DFT results

Crystal & Symmetry & Case & Functional & Remark & Result \\
\hline
tetragonal ordered Sr₀.₅Ba₀.₅F₂ & P4/mmm & - & PET-MAD-S 1.6 (machine-learned potential) & - & volume 18.0 Å³/atom \\
trigonal Mg₃Sb₂ & P3̄m1 & - & PW91 & without LO-TO splitting & top optical phonon 235 cm-1 \\
orthorhombic TiW₄ & Fmmm & - & PET-OMat-S (machine-learned potential) & - & volume 16.2 Å³/atom \\
tetragonal Sr₂HfRuO₆ & I4/m & (100)-plane biaxial strain: +2% & RPBE & - & net moment 0.20 μB/atom \\